hydroxylated α-cristobalite SiO$_{2}$(101) (single silanols, 4.9 OH/nm²), reaction O-SiHCl2* + H2O2 → O-SiHCl(OOH)* + HCl (co-reactant's ligand exchange; following O-H* + SiHCl3 → O-SiHCl2* + HCl; the grafted Si is bonded to one O of the surface), calculated in a cell of 1.63 square nanometers by HSE06-D3(BJ)//r2SCAN+rVV10 (remark: not checked against measurements) => adsorption energy before reaction (negative if bound) -0.61 eV, reaction energy (from the separated reactants to the separated products) -0.07 eV, reaction energy (from the separated reactants to the separated products, at the best site found) -0.19 eV, reaction energy (from the separated reactants to the adsorbed products, before desorption) -0.44 eV, desorption energy of the gaseous product 0.37 eV
H-Si(110) surface with each top Si atom singly terminated, etch step I2(g) → I (on the site's neighbour I) + I (on the site's neighbour Si), with the surface's Si-Si (the named bond) parted (the first reaction of I2 near the Si-Si chain bond of (*Si)(*SiH)SiI2; once the site has reacted with 1 HI), computational cell spanning 1.25 nm² in the surface plane by HSE06-D3(BJ)//r2SCAN+rVV10 (remark: not checked against measurements) => adsorption energy before reaction (negative if bound) -0.72 eV, reaction energy (from the separated reactants to the product) -0.13 eV